Simulation summary

formula & symmetry & system & method & remark & result \\
\hline
YNiCuZn & R3m & (11-20) surface, 8.3 Å film & DFT-HSE06 & - & density of states within about 0.2 eV of the Fermi energy 0.427 states/eV per atom \\
Pt5Cu & C2/m & - & DFT-PBEsol & - & density of states within about 0.2 eV of the Fermi energy 1.171 states/eV per atom; Hill-averaged shear modulus G$_{H}$ 82.02 GPa; VRH Young's modulus 223.3 GPa; Poisson's ratio ν$_{H}$ in the Hill approximation 0.361; longitudinal sound speed in the polycrystalline material 4.361 km s⁻¹; S-wave velocity of the polycrystalline material 2.033 km s⁻¹ \\
GaAl$_{2}$PAs$_{2}$ & Immm & - & OFR2 & - & density of states within about 0.2 eV of the Fermi energy 0.417 states/eV per atom \\
Hf$_{2}$CN & P4/nmm & (1 1 0) slab, 4.6 Å film & AM05 & doubtful & density of states within about 0.2 eV of the Fermi energy 0.255 states/eV per atom \\
Rh$_{2}$Cu$_{5}$ & C2/c & (1 1 0) slab, 8.3 Å film & DFT-PBEsol & - & density of states within about 0.2 eV of the Fermi energy 1.152 states/eV per atom \\
Y$_{6}$In$_{2}$N & Fm$\bar{3}$m & (1 1 1) slab, 16.6 Å film & DFT-HSE06 & - & density of states within about 0.2 eV of the Fermi energy 0.729 states/eV per atom \\
AgSeO3 & P21/m & sheet, 1 layer & r2SCAN+D3(BJ) & - & density of states within about 0.2 eV of the Fermi energy 0.558 states/eV per atom \\
TaW$_{4}$Mo & P2$_{1}$/m & (0 1 0) slab, 8.9 Å film & r2SCAN+rVV10 & - & density of states within about 0.2 eV of the Fermi energy 0.652 states/eV per atom \\
Ni$_{3}$CuSn$_{3}$ & Cm & (0 1 0) slab, 6.1 Å film & DFT (LDA) & - & density of states within about 0.2 eV of the Fermi energy 0.631 states/eV per atom \\
La6GeTe5 & C2/m & (010) surface, 13.5 Å film & DFT-HSE06 & - & density of states within about 0.2 eV of the Fermi energy 0.522 states/eV per atom \\
BaZnGa & P6$_{3}$/mmc & (11$\bar{2}$0) slab, 6.5 Å film & DFT-r2SCAN & doubtful & density of states within about 0.2 eV of the Fermi energy 0.652 states/eV per atom \\
ordered CoGa$_{0.8}$Al$_{0.2}$ & P4/mmm & (1 1 0) slab, 8.0 Å film & DFT-HSE06 & - & density of states within about 0.2 eV of the Fermi energy 0.383 states/eV per atom \\
ZrTiAg & I4mm & (100) surface, 9.3 Å film & v2-sregTM & - & density of states within about 0.2 eV of the Fermi energy 1.192 states/eV per atom \\
TaSn$_{2}$SSe$_{5}$ & Cm & - & r2SCAN+D3(BJ) & - & density of states within about 0.2 eV of the Fermi energy 0.192 states/eV per atom \\
Mg$_{2}$Ir$_{3}$Sb & - & slab cut parallel to the (10$\bar{1}$0) plane, about 8 Å thick (on the ordered crystal's own axes), with In for the outermost Mg & DFT-HSE06 & - & density of states within about 0.2 eV of the Fermi energy 0.241 states/eV per atom \\
PdNi$_{2}$Sn$_{4}$ & C2/m & (1 1 0) slab, 7.8 Å film & DFT-PBEsol & - & density of states within about 0.2 eV of the Fermi energy 0.622 states/eV per atom \\
YPd$_{2}$Sn & P6$_{3}$/mmc & - & mBEEF & - & density of states within about 0.2 eV of the Fermi energy 0.456 states/eV per atom \\
Ti$_{2}$Cr & I4/mmm & - & DFT (LDA) & - & density of states within about 0.2 eV of the Fermi energy 1.757 states/eV per atom; mean magnitude of the group velocity on the Fermi surface 2.367 10⁵ m/s \\
TaNi$_{6}$Cu$_{5}$ & P2/m & (0 0 1) slab, 12.2 Å film & r2SCAN+rVV10 & - & density of states within about 0.2 eV of the Fermi energy 0.581 states/eV per atom \\
Ba$_{5}$Ga & P4/mmm & (1 1 0) slab, 11.7 Å film & DFT (LDA) & - & density of states within about 0.2 eV of the Fermi energy 1.237 states/eV per atom \\
MgSc$_{2}$Sn$_{2}$ & P4/mbm & (1 0 0) slab, 7.4 Å film & v2-sregTM & - & density of states within about 0.2 eV of the Fermi energy 0.665 states/eV per atom \\
Pd$_{7}$Cu$_{5}$ & - & slab cut parallel to the (100) plane, about 7 Å thick ({10-10} on the underlying hexagonal axes) & DFT (LDA) & - & density of states within about 0.2 eV of the Fermi energy 1.479 states/eV per atom \\
Ba$_{5}$Mg & C2/m & - & r2SCAN+D3(BJ) & - & density of states within about 0.2 eV of the Fermi energy 1.427 states/eV per atom \\
La$_{3}$Pd$_{2}$Au$_{3}$ & Cmcm & (0 1 0) slab, 10.5 Å film & r2SCAN+SOC & - & density of states within about 0.2 eV of the Fermi energy 0.721 states/eV per atom \\